At the r2SCAN+SOC level, AlZnAg2Te4 (Ama2) (remark: doubtful: it includes the strain energy of another functional's geometry) shows an energy difference ΔE with respect to the I-4 ordered configuration of 13.99 meV atom⁻¹.
At the r2SCAN+D3(BJ) level, Si2HCl5 (P21/c) (under 1 GPa) shows a longest Cl bond length in the first coordination shell of 2.045 Å and a volumetric change of -9.349 %.